## amorphous InGaZnO4 generated with a cooling rate of 3 K/ps, In atom (bonded to 6 O at 2.06 to 2.30 Å), quenched structure 3, no defects
r2SCAN results
remark: such values missed their lab check, which had only other elements; a learned potential made the glass
quadrupole coupling C_Q of ¹¹⁵In: -180 MHz
field-gradient asymmetry η: 0.67